Computed values

Calculations on cubic LiSbSe2 (#227) with r²SCAN yield a density of 5.12 g/cm³, an energy above competing phases of 19 meV/atom and a cohesive energy of 2.99 eV/atom.

With r²SCAN, we obtain for hexagonal Ba3Sn3Si2O13 (#189) a density of 5.83 g/cm³, an energy above competing phases of 57 meV/atom and a cohesive energy of 5.57 eV/atom.

Calculations on CsKFe2Si2O8 (P21) with r²SCAN+U+rVV10 yield a density of 3.60 g/cm³ and an energy above competing phases of 3 meV/atom.

With r²SCAN, we obtain for triclinic Zr4O5N2 (#1) a density of 5.86 g/cm³, an energy above competing phases of 52 meV/atom and a cohesive energy of 7.31 eV/atom.

With r²SCAN, we obtain for tetragonal Y3Si6N11 (#100) a density of 4.12 g/cm³, an energy above competing phases of -44 meV/atom and a cohesive energy of 6.19 eV/atom.

With r²SCAN, we obtain for Mg2HfZr2 (I4/mmm) a density of 6.01 g/cm³, an energy above competing phases of -4 meV/atom, a cohesive energy of 4.27 eV/atom and a states at Fermi level of 0.69 per eV per atom.

Calculations on monoclinic KBiO2 (potassium bismuth oxide) (#15) with r²SCAN+rVV10 yield a density of 6.31 g/cm³, an energy above competing phases of -46 meV/atom and a cohesive energy of 3.84 eV/atom.

With r²SCAN, we obtain for cubic intermetallic TaRe2Al (#225) a density of 15.80 g/cm³, an energy above competing phases of 146 meV/atom, a cohesive energy of 6.95 eV/atom and a states at Fermi level of 0.76 per eV per atom.